DFT results

According to r²SCAN, Sr2CaPd7Pt2 (space group R-3m, rhombohedral) has a states at the Fermi level of 0.81 per eV per atom.
According to r²SCAN, BaSi2 (space group P6/mmm) has a states at the Fermi level of 0.62 per eV per atom.
According to r²SCAN, Ti4CuZnN2 (space group P-6m2, hexagonal) has a states at the Fermi level of 0.49 per eV per atom.
At the r2SCAN+rVV10 level, CaPdSb2 (space group Cmcm, orthorhombic) shows a states at the Fermi level of 0.35 per eV per atom.
At the r²SCAN level, Mg5Pt2 (space group Ibam, orthorhombic) shows a states at the Fermi level of 0.38 per eV per atom.
At the r²SCAN level, La2RuIr3Si4 (space group P-4m2, tetragonal) shows a states at the Fermi level of 0.49 per eV per atom.
According to r²SCAN, Y3MgZn2 (space group P4/mmm) has a states at the Fermi level of 0.82 per eV per atom.
At the r²SCAN level, ErGa6 (space group P4/nbm) shows a states at the Fermi level of 0.16 per eV per atom.